Computed values

Sr2TeO (P4/mmm) by PBEsol (remark: doubtful: the cell and its end members may not have kept one structure) => ΔE$_{mix}$ vs. Fm$\bar{3}$m SrO and Fm$\bar{3}$m SrTe 593.9 meV atom⁻¹